DFT results

Formula & Space group & Method & Density [g/cm³] & Energy relative to competing phases [meV per atom] & Cohesive energy [eV per atom] \\
\hline
LiCr$_{2}$F$_{6}$ & P1 & r2SCAN & 3.55 & 43 & 4.51 \\